First-principles data

With DFT-LDA, we obtain for polar orthorhombic (Pca21) HfO2 with Nd on 18.8% of the cation sites and compensating vacancies on 4.69% of the O sites (zero stress, single Hf26Nd6O61 SQS, single domain, axis 1 ∥ long axis, axis 3 ∥ P (fluorite reference)) (remark: not checked against measurements; the polar phase is strongly distorted) a C44 of 78 GPa, a C55 of 73 GPa and a C66 of 93 GPa. With r2SCAN+rVV10//rev-vdW-DF2, we obtain for the reaction Ti(CH3)2(Cp)* → Ti(CH3)(Cp)* + CH3* on Al-terminated Al3Ti(110) (remark: the same calculation in rev-vdW-DF2 missed its lab check; may include the slab's own magnetism) an E_a from the adsorbed reactant of 0.11 eV. With ωB97M-V//PBE0-D3(BJ), we obtain for the gas-phase reaction AlH2(NiPr2) → AlH2(NHiPr) + propene (remark: not checked against measurements) a ΔH_rxn at 298 K of 59.8 kJ mol⁻¹, a reaction Gibbs energy, Δ_rG, at T = 298 K and p = 1 bar of 3 kJ mol⁻¹, a reaction Gibbs energy, Δ_rG, at T = 500 K and p = 1 bar of -36 kJ mol⁻¹ and a reaction Gibbs energy, Δ_rG, at T = 700 K and p = 1 bar of -74 kJ mol⁻¹. Calculations on an O atom (neighbours Zn at 1.95 Å (which has 4 O), Zn at 1.98 Å (4 O), Zn at 1.98 Å (4 O), In at 2.24 Å (4 O); 3.75 Å from the defect) at an O vacancy (charge +1; the missing O was bonded to 2 In and 1 Ga; nearest metals In at 2.1 Å, Ga at 2.5 Å, In at 2.6 Å, Zn at 3.1 Å and In at 4.0 Å) in amorphous In-Ga-Zn-O (In:Ga:Zn = 1:1:2) with LAK on r2SCAN geometries (remark: a learned potential made the glass; this form is never the stable one in HSE06) yield a l = 0 component of the spin population in the atom's PAW augmentation sphere of 0.007 electrons and a spin-up minus spin-down p occupancy of the atom's PAW sphere of 0.071 electrons. Calculations on wurtzite BeO with 4.17% Zn on the cation sublattice (no applied stress, one SQS realization with cell contents Be46Zn2O48) with DFT-LDA (remark: not checked against measurements) yield a longitudinal wave velocity along the c axis at constant electric displacement of 12.10 km/s. With optB88-vdW//rev-vdW-DF2, we obtain for the CH3NC(CH3)NC* + O* → CH2NC(CH3)NC* + OH* step on the (111) surface of Ir (remark: the same calculation in rev-vdW-DF2 missed its lab check) an activation barrier with respect to the separately adsorbed reactants of 1.28 eV. Calculations on dissociative electron attachment to gas-phase C4F10 yielding CF3CFCF2CF3⁻ + F (parent molecule: decafluorobutane) with B2GP-PLYP-D3(BJ)//ωB97X-D3(BJ) (remark: not checked against measurements) yield a 0 K thermochemical limit for the reaction of 2.20 eV. With transition-state theory on HSE06-D3(BJ)//r2SCAN+rVV10 with a ωB97M-V cluster correction, we obtain for the etch step (*O)SiF3 + CHF3(g) → *OCHF2 + SiF4(g) (CHF3 breaking the last Si-O back bond; once the site has reacted with 2 HF) on α-cristobalite SiO2(101) with 4.9 single silanols per nm² (1.63 nm² cell) (remark: r2SCAN+rVV10 missed its lab check on barriers) a log10(r/s⁻¹) for barrier crossing per vacant site from the gas at 1 Torr and 25 °C of -39.5, a log10(r/s⁻¹) for barrier crossing per vacant site from the gas at 1 Torr and 250 °C of -22.7, a log10(r/s⁻¹) for barrier crossing per vacant site from the gas at 1 Torr and 600 °C of -13.5, a common logarithm of the rate coefficient in s⁻¹ for crossing the barrier from the adsorbed state at 25 °C of -33.0, a common logarithm of the rate coefficient in s⁻¹ for crossing the barrier from the adsorbed state at 250 °C of -14.6 and a common logarithm of the rate coefficient in s⁻¹ for crossing the barrier from the adsorbed state at 600 °C of -4.8. With transition-state theory on optB88-vdW//r2SCAN+rVV10, we obtain for HfCl4 adsorbed on a full inhibitor layer of trimethoxy(phenyl)silane (bound by SiPh(OMe)3 + H* → SiC8H11O2* + CH4O; 2.5 per nm²), less one molecule per cell, on OH-terminated amorphous HfO2 (6.7 OH nm⁻²) (1.19 nm² periodic slab model) (remark: not checked against measurements; one patch of a glass that a learned potential made; the reference layer relaxed to a lower form; with estimated vibrations) an Arrhenius activation energy E_a,des for desorption of the intact molecule, T = 250 °C of 2.49 eV, a lg(k_des/s⁻¹), molecular desorption, T = 150 °C of -11.4, a lg(k_des/s⁻¹), molecular desorption, T = 250 °C of -5.7 and a lg(k_des/s⁻¹), molecular desorption, T = 350 °C of -1.8. Calculations on P substituting for Mo at the (211) twin boundary in C11b MoSi2 (one solute atom per 0.85 nm²) with RPBE (remark: not checked against measurements) yield a Rice-Wang embrittlement energy per solute atom, signed negative for embrittlers and positive for cohesion enhancers, solute at its lowest-energy site on either fracture surface of -2.43 eV. Calculations on gaseous InEt3 (name: triethylindium) with binary-encounter-Bethe (BEB) theory on Hartree-Fock orbitals with an ωB97M-V threshold (remark: not checked against measurements) yield a σ_ion (total, electron impact, 70 eV) of 21.6 Å², a σ_ion (total, electron impact, 100 eV) of 20.9 Å², a σ_ion (total, electron impact, 200 eV) of 16.7 Å², a σ_ion (total, electron impact, 500 eV) of 9.84 Å² and a σ_ion (total, electron impact, 1000 eV) of 6.00 Å². With DFT (r2SCAN), we obtain for wurtzite AlN with Mg on 16.7% of the cation sites and Ta on 8.33% of the cation sites ((0001) film at -2% biaxial strain, one quasi-random Al36Mg8Ta4N48 cell) (remark: not checked against measurements) a clamped static relative permittivity perpendicular to the c axis of 8.25 and a κ_33 (static, fixed strain) of 9.81. With rev-vdW-DF2, we obtain for the reaction Mo((CH3)3CN)2(N(CH3)2)2* + O* → Mo(CH3C(CH2)(CH3)N)((CH3)3CN)(N(CH3)2)2* + OH* on Mo(110) precovered with 9.1 O per nm² (1.75 nm² cell) (remark: this method missed its lab check on clean surfaces' barriers; the clean surface's cell may differ in width) a transition-state energy relative to that on the clean surface, both referenced to the gas phase of 2.35 eV. With ωB97M-V//ωB97X-D3(BJ), we obtain for the gas-phase dissociative ionization e⁻ + SiPhF2 → SiF2⁺ + Ph + 2 e⁻ (remark: not checked against measurements) a 0 K thermochemical limit for the reaction of 12.81 eV. Calculations on gaseous Co(SiH3)⁺ (cation of: (silyl)cobalt) with ωB97M-V//ωB97X-D3(BJ) yield a multiplicity of the most stable spin state of 4. Calculations on a zero-bias MIM junction of FE Hf0.5Zr0.5O2(001) (Pca2_1) with Ru(0001) on both sides (8 cation planes thick, ordered alloy, hcp Ru strained to fit the film, abrupt single-domain model, polarization counted from cubic fluorite, polarized from bottom to top, with one O vacancy in the outermost layer at the bottom interface, one per 79 Å², neutral cell, planes counted from the interface that the polarization points away from) with r2SCAN+rVV10 (remark: not checked against measurements; the electrode is strained by up to 5.9%) yield a Bader charge averaged over the cations in cation plane 1 of 2.54 e, a Bader charge averaged over the cations in cation plane 2 of 2.67 e, a Bader charge averaged over the cations in cation plane 3 of 2.67 e, a Bader charge averaged over the cations in cation plane 4 of 2.67 e, a Bader charge averaged over the cations in cation plane 5 of 2.67 e and a Bader charge averaged over the cations in cation plane 6 of 2.67 e. With binary-encounter-Bethe (BEB) theory on Hartree-Fock orbitals with an ωB97M-V threshold, we obtain for gaseous PF3 (name: phosphorus trifluoride) (remark: not checked against measurements) a Maxwell-averaged electron ionisation rate coefficient ⟨σv⟩ at T_e = 2 eV of 2.7e-17 m³/s, a Maxwell-averaged electron ionisation rate coefficient ⟨σv⟩ at T_e = 3 eV of 3e-16 m³/s, a Maxwell-averaged electron ionisation rate coefficient ⟨σv⟩ at T_e = 5 eV of 2.8e-15 m³/s and a Maxwell-averaged electron ionisation rate coefficient ⟨σv⟩ at T_e = 10 eV of 2.1e-14 m³/s. Calculations on a (320)-oriented cubic Cu surface (Fm-3m, No. 225) (unreconstructed (110) vicinal) with DFT (PBEsol) (remark: not checked against measurements) yield a work function of 4.44 eV. In the lab, Cu (Fm-3m) shows a work function of 4.46 eV (mean of literature values, contact potential). With transition-state theory on HSE06-D3(BJ)//r2SCAN+rVV10, we obtain for the reaction N-H* + BCl3 → N-BCl2* + HCl on amorphous Si3N4 with surface densities of 4.3 NH2 and 4.3 NH per nm² (1.16 nm² supercell, gas pressure 10 Pa) (remark: r2SCAN+rVV10 missed its lab check on sticking probabilities; its edge-sharing tetrahedra may be unusually reactive; one patch of a glass that a learned potential made; the adsorbed by-product has given its proton to another atom; the slab has a lower form) a log10 of the back-reaction rate constant in s⁻¹ at 250 °C of 11.0. With DFT-LDA, we obtain for the tetragonal P42/nmc phase of HfO2 in which zirconium replaces 25% of the cations and fills consecutive cation planes normal to the polar phase's a axis one at a time (Hf24Zr8O64 cell at its equilibrium lattice parameters) (remark: not checked against measurements) an average high-frequency dielectric constant ε_∞ of 5.32. With DFT (r2SCAN), we obtain for cubic W (Im-3m, No. 229) (compressive loading in the [110] direction, uniaxial stress state) a volumetric strain (expansion positive) under 0.8% compressive strain of -0.3 %, a volumetric strain (expansion positive) under 2% compressive strain of -0.8 %, a volumetric strain (expansion positive) under 4% compressive strain of -1.5 %, a volumetric strain (expansion positive) under 6% compressive strain of -2.1 %, a volumetric strain (expansion positive) under 8% compressive strain of -2.5 % and a volumetric strain (expansion positive) under 10% compressive strain of -2.6 %. Calculations on Ga diffusion along the Σ9 (221)[1-10] symmetric tilt grain boundary in fcc Au with DFT (r2SCAN) (remark: this method missed its lab check) yield an E_seg relative to the most stable bulk Au site (negative = bound) of -0.34 eV. Calculations on the reaction C2H2(g) → C2H2* (addition to dangling bonds; one C atom bonds to each site) at neighbouring atoms of two dimers in one row (bare Ge and bare Ge) on clean germanium (001) surface with a 2×1 reconstruction (2.56 nm² simulation cell) with rev-vdW-DF2//r2SCAN+rVV10 (remark: r2SCAN+rVV10 missed its lab check on barriers) yield an activation energy from the adsorbed state of 0.73 eV, a TS energy vs. separated reactants of 0.32 eV and a reverse barrier of 0.41 eV. With r2SCAN+rVV10//rev-vdW-DF2, we obtain for the surface reaction Ru(acac)(CO)(ads) → Ru(CO)(ads) + acac(ads) on Ru(10-11) (acac: acetylacetonate) (remark: the same calculation in rev-vdW-DF2 missed its lab check; the barrier may be too low, as DFT didn't follow the whole path) an E_a from the adsorbed reactant of 0.94 eV.